Ag2AsS3 in Imm2 by r2SCAN+D3(BJ)-ATM (remark: doubtful: it includes the strain energy of another functional's geometry) => enthalpy of formation -0.17 eV/atom
Nb4GaGe in P4/mcc by PET-OMAD-S (machine-learned potential) => enthalpy of formation -0.37 eV/atom
Ni5PdFe2Mn2 in Pmmm by BEEF-vdW => enthalpy of formation -0.05 eV/atom
SnInAgSe4 in Imma by PET-OMAD-S (machine-learned potential) => enthalpy of formation -0.35 eV/atom